Within r2SCAN meta-GGA, an O atom (bonded to 1 Ga and 3 Zn; 2.98 Å from the defect) at an O vacancy (charge +2; the missing O was bonded to 1 In, 1 Ga and 2 Zn; nearest metals Zn at 1.9 Å, Ga at 2.1 Å, Zn at 2.5 Å, In at 3.0 Å and Ga at 3.1 Å) in non-crystalline InGaZnO4 (remark: such values missed their lab check; a learned potential made the glass) is found to have a NQCC C_Q for ¹⁷O of 2.16 MHz and an EFG asymmetry parameter η of 0.65.